Computed values

Calculations on B2 Ba2 N6 Pb1 Sr3 [I4mm] with PET-MAD-S 1.6 (machine-learned potential) yield a formation enthalpy of -0.9 eV/atom. With BEEF-vdW, we obtain for Hf4CuP [P4/mcc] (remark: doubtful: it includes the strain energy of another functional's geometry) a formation enthalpy of -0.5 eV/atom. With TM, we obtain for Sc2Ni3Ge [P63/mmc] (remark: doubtful: it includes the strain energy of another functional's geometry) a formation enthalpy of -0.7 eV/atom. With TPSS, we obtain for Ca1 H4 K1 Rb1 [I4mm] (remark: doubtful: it includes the strain energy of another functional's geometry) a formation enthalpy of -0.4 eV/atom. Calculations on Hg1 N2 [C2/m] with PBEsol yield a formation enthalpy of 0.1 eV/atom. Calculations on a nanosheet of S4 Sn3 Te2 with LDA yield a formation enthalpy of -0.3 eV/atom. With PBEsol, we obtain for Cr2 Mg2 O7 [C2/m] a formation enthalpy of -2.2 eV/atom. Calculations on Nb2 Pt1 Se6 [C2/m] with HSE06+D3(BJ) (remark: doubtful: it includes the strain energy of another functional's geometry) yield a formation enthalpy of -0.8 eV/atom. With r2SCAN, we obtain for Au5 Cu6 Mn1 [Immm] a formation enthalpy of -0.1 eV/atom. With r2SCAN, we obtain for In4 Ir3 Rh1 [I4/mmm] a formation enthalpy of -0.2 eV/atom. With rVV10, we obtain for Hf2 S4 Se2 Ta1 [C2/m] a formation enthalpy of -1.3 eV/atom. Calculations on ScNiAlN [P4/nmm] with r²SCAN+rVV10 yield a formation enthalpy of -1.1 eV/atom. With PBEsol+D3, we obtain for a sheet of InGaSeTe [P3m1] (1 layer) (remark: doubtful: it includes the strain energy of another functional's geometry) a formation enthalpy of -0.3 eV/atom. With HSE06, we obtain for hexagonal GdInO3 (remark: doubtful: it includes the strain energy of another functional's geometry) a formation enthalpy of -2.7 eV/atom. Calculations on Ba1 Hg1 K1 Sb1 [F-43m] with PBEsol yield a formation enthalpy of -0.7 eV/atom. With r2SCAN, we obtain for Hf2 S1 Se5 Zr1 [Cm] (remark: doubtful: it includes the strain energy of another functional's geometry) a formation enthalpy of -1.6 eV/atom. With PBEsol+D3, we obtain for InAl4N5 [I-4] (remark: doubtful: it includes the strain energy of another functional's geometry) a formation enthalpy of -1.4 eV/atom. With RPA@PBEsol, we obtain for Co5 Cr3 [Cmmm] (remark: doubtful: it includes the strain energy of another functional's geometry) a formation enthalpy of 0.2 eV/atom. Calculations on Cs1 Pd1 Rb1 Se2 [C2/m] with r²SCAN+SOC yield a formation enthalpy of -1.0 eV/atom. With MS-B86bl, we obtain for Al1 Fe1 Ga1 Ta6 [P-6] a formation enthalpy of -0.2 eV/atom. Calculations on Si4 Ta3 Zr2 [P21/c] with HSE06 yield a formation enthalpy of -0.9 eV/atom. Calculations on Cd1 Pb4 S5 [I4/m] with HSE06 yield a formation enthalpy of -0.6 eV/atom. With PET-MAD-S 1.6 (machine-learned potential), we obtain for Ca3 Cd3 Zn1 [Imm2] a formation enthalpy of -0.3 eV/atom. With HSE06, we obtain for Ag1 La2 Sn2 [P4/mbm] (remark: doubtful: it includes the strain energy of another functional's geometry) a formation enthalpy of -0.7 eV/atom.